Simulation summary

At the DFT-r2SCAN level, an O atom (neighbours Ga at 1.83 Å (which has 4 O), Ga at 1.87 Å (4 O), In at 2.20 Å (6 O); 3.54 Å from the defect) at interstitial H (charge -1; as H on metal; nearest metals Zn at 1.6 Å, Zn at 1.8 Å, In at 2.6 Å, Ga at 3.1 Å and Ga at 3.4 Å) in a-InGaZnO (In:Ga:Zn = 2:3:1) (remark: such values missed their lab check; a learned potential made the glass; usually not the lowest form at this charge; includes a lasting rearrangement of the glass) shows a C_Q(¹⁷O) of 4.11 MHz and an EFG asymmetry parameter η of 0.85.
According to binary-encounter-Bethe (BEB) theory on G0W0 levels//ωB97X-D3(BJ), gaseous AlFI (name: fluoroiodoaluminium) (remark: not checked against measurements) has an electron energy at which the ionization cross section peaks of 60 eV.
According to DFT-HSE06, the gallium–platinum complex (Ga_Si–Pt_Si) in diamond cubic elemental silicon (Fd-3m) (charge 0, spin 1/2, about Cs symmetry, nucleus: Si with 4 Si at 2.35 to 2.36 Å, 5.88 Å from the atom with the most spin, mean of 2 alike) has a Voronoi atomic spin population ρ of 0.029 electrons, a l = 0 projected spin population in the atom's PAW sphere of 0.003 electrons, a PAW-sphere p spin population of the atom of 0.011 electrons and an integrated d spin density inside the atomic PAW sphere of 0.001 electrons.
According to DFT-r2SCAN, CdTe (space group F-43m) doped with 4.5×10²⁰ cm⁻³ Cu occupying 3.12% of the Cd sublattice (periodic array of neutral dopants, at the undoped r2SCAN+rVV10 lattice, no spin-orbit coupling) (remark: the same calculation in HSE06 missed its lab check) has a theoretical change in Eg on adding as many holes to the undoped host in jellium of 0.014 eV, a blue shift of the absorption edge of the undoped host at the same hole concentration in jellium of 0.261 eV, an optical effective mass for the same hole doping modelled by a uniform neutralising background instead of dopants of 0.617 mₑ and an unscreened intraband plasma energy ħω_p of the undoped host cell charged with an equal number of holes in jellium of 1.00 eV.
According to HSE06 on r2SCAN geometries, a Ga atom (bonded to 4 O; to 5 O without the defect; 2.16 Å from the defect) at an O vacancy (charge 0; the missing O was bonded to 2 In and 1 Ga; nearest metals In at 1.5 Å, In at 1.8 Å, Ga at 2.2 Å, In at 3.6 Å and Ga at 3.7 Å) in a-InGaZnO (In:Ga:Zn = 3:2:1) (remark: such values missed their lab check; a learned potential made the glass; the structure isn't a minimum in HSE06) has a ⁷¹Ga NMR quadrupolar coupling parameter C_Q of 19.9 MHz.
At the DFT-HSE06 level, C on Si's site next to F on O's site in α-quartz SiO2 (P3221) (net spin 0 μB at charge +1 and 1 μB at charge 0, in a metastable form at charge 0) (remark: such values missed their lab check) shows a luminescence band width at 0 K for capture of a hole by the defect with charge 0 of 0.92 eV.
At the ωB97M-V//r2SCAN+rVV10 level, the reaction Y* + 3 HCl(g) + 2 NH3(g) → Y vacancy holding 3 H + YCl3(NH3)2(g) at a top Y atom (originally bonded to 5 O) on bare bixbyite Y2O3(111) surface (1.94 nm² cell) (remark: not checked against measurements) shows an overall reaction energy per atom removed of -2.84 eV.
At the r2SCAN on HSE06 geometries level, Mg on Al's site in θ-Al2O3 (C2/m) (charge 0, spin 1/2, on the Al site with 6 O at a mean 1.93 Å, about C1 symmetry, nucleus: O with 2 Al at 1.83 to 1.96 Å and 1 Mg at 2.12 Å, with the most spin) (remark: HSE06, which gave the structure, may spread the hole too far) shows a ¹⁷O quadrupole coupling constant of -9.23 MHz and a Voronoi atomic spin population ρ of 0.581 electrons.